formula; space group; theory; result
Y2Cu2Te; P-6m2; r2SCAN; "shortest Cu–Cu distance 2.38 Å; nearest-neighbour Y–Cu distance 3.01 Å; nearest-neighbour Y–Te distance 3.17 Å"
Ca2Zn4SnGe3; P-4m2, no. 115; r2SCAN; "nearest-neighbour Zn–Ge distance 2.40 Å; nearest-neighbour Zn–Sn distance 2.67 Å; nearest-neighbour Ca–Ge distance 3.26 Å"
Cs2HfTe3O12; R-3m, no. 166; r2SCAN; "nearest-neighbour Te–O distance 1.87 Å; nearest-neighbour Hf–O distance 2.06 Å; nearest-neighbour Cs–O distance 3.18 Å"
Cs2BeS2; P21/c, no. 14; r2SCAN+rVV10; "nearest-neighbour Be–S distance 1.96 Å; nearest-neighbour Cs–Be distance 3.40 Å; nearest-neighbour Cs–S distance 3.41 Å"
La3Ag4Sn2; C2/m; r2SCAN; "shortest Ag–Ag distance 2.75 Å; nearest-neighbour Ag–Sn distance 2.80 Å; nearest-neighbour La–Ag distance 3.32 Å"
SrCaAg2Sb2; P-3m1, no. 164; r2SCAN+rVV10; "nearest-neighbour Ag–Sb distance 2.73 Å; nearest-neighbour Ca–Ag distance 3.29 Å; nearest-neighbour Sr–Sb distance 3.46 Å"
RuIrZnSn; F-43m, no. 216; r2SCAN; "nearest-neighbour Ir–Zn distance 2.69 Å; nearest-neighbour Ru–Sn distance 2.69 Å; nearest-neighbour Ru–Zn distance 2.69 Å"
Cd5ZnBr12; C2/m, no. 12; r2SCAN+rVV10; "nearest-neighbour Zn–Br distance 2.64 Å; nearest-neighbour Cd–Br distance 2.77 Å"
La12Cu5In; Immm; r2SCAN; "shortest Cu–Cu distance 2.59 Å; nearest-neighbour La–Cu distance 2.96 Å; nearest-neighbour La–In distance 3.51 Å"
Hf2TiAl; P4/mmm, no. 123; r2SCAN; "nearest-neighbour Hf–Al distance 2.98 Å; nearest-neighbour Hf–Ti distance 2.98 Å"
NbCoRhZn; F-43m, no. 216; r2SCAN; "nearest-neighbour Co–Zn distance 2.63 Å; nearest-neighbour Nb–Co distance 2.63 Å; nearest-neighbour Nb–Rh distance 2.63 Å"
Ag2Cu2Cl5; P21/m, no. 11; r2SCAN+rVV10; "nearest-neighbour Cu–Cl distance 2.17 Å; nearest-neighbour Ag–Cl distance 2.63 Å"